First-principles data

Within PBE, Cu$_2$GdNi (R$\bar{3}$m) is found to have a formation energy of -0.24 eV/atom.
westerveldite (iron monoarsenide) was studied in r²SCAN, where its net magnetic moment μ equals 0.00 μB per atom.
Within r²SCAN, F$_7$RbTl$_2$ (I4/mmm) is found to have a volumetric mass density of 6.93 g/cm³, an energy relative to competing phases of 62 meV atom⁻¹ and a cohesive energy E$_c$ of 3.27 eV/atom.
Within r²SCAN, Ba$_2$K$_2$O$_{12}$W$_3$ (P1) is found to have a net magnetic moment μ of 0.00 μB per atom.
Within r2SCAN+rVV10, cobalt(II) tellurite (Pnma) is found to have a volumetric mass density of 6.60 g/cm³, an energy relative to competing phases of 72 meV atom⁻¹ and a cohesive energy E$_c$ of 4.35 eV/atom.
BeCu$_2$Mg$_2$Si (Cmcm) was studied in r²SCAN, where its cohesive energy E$_c$ equals 3.43 eV/atom and its electronic density of states at the Fermi level N(E$_F$) equals 0.192 per eV per atom.
Bi$_2$Te$_4$V (R$\bar{3}$m) was studied in r2SCAN+rVV10, where its maximum local magnetic moment equals 2.70 Bohr magnetons, its saturation magnetisation μ_0M_s equals 0.16 T and its energetic preference for ferromagnetism over the lowest-lying alternative ordering equals 0.0 meV per magnetic atom.
AgF$_6$Hf (C2/m) was studied in r²SCAN, where its volume per atom equals 17.9 Å^3/atom.